## carbon-depositing step CCC* → C2* + C* on mixed cobalt/silicon-terminated CoSi(100)
RPBE//rev-vdW-DF2 results
activation barrier from the adsorbed reactant: 1.25 eV

## a-InGaZnO (In:Ga:Zn = 3:1:1), hydroxyl's H at interstitial H (charge +1)
LAK on r²SCAN geometries results
remark: such values missed their lab check, which had only other elements; a learned potential made the glass; some sites include a lasting rearrangement of the glass
size of the quadrupole coupling C_Q of ²H (mean over 16 sites): 0.251 MHz
size of the quadrupole coupling C_Q of ²H (lowest of 16 sites): 0.176 MHz
size of the quadrupole coupling C_Q of ²H (highest of 16 sites): 0.300 MHz
scatter (1σ) of the size of the quadrupole coupling C_Q of ²H (over 16 sites): 0.038 MHz

## In$_2$O$_3$:Si (Ia-3, [Si] = 9.5×10²⁰ cm⁻³, 3.12% of In sites), ordered array of neutral impurities, 6 nearest-neighbor O, pure host's r2SCAN lattice, local symmetry -3, spin-orbit coupling neglected
TASK on r²SCAN geometries results
remark: the same calculation in HSE06 missed its lab check; another form is close in energy, and other methods may prefer it
Fermi level above the valence band edge: 3.649 eV
rise of the absorption edge: 0.994 eV
optical effective mass of the electrons: 0.404 m_e
unscreened plasma energy: 1.80 eV

## the reactant complex of the gas-phase ligand exchange Rh(cod)Cp + AlH3 → RhH(cod) + AlH2Cp, singlet; cod: 1,5-cyclooctadiene
ωB97X-D3(BJ) results
Al-C distance (bond that the reaction forms): 2.85 Å
Al-C Mayer bond order (bond that the reaction forms): 0.09